Crystal	Symmetry	Case	Functional	Electron affinity [eV]
InNa$_4$Br$_5$ (001) surface	I4/m, #87	slab thickness = 12.2 Å	DFT-PBEsol	1.79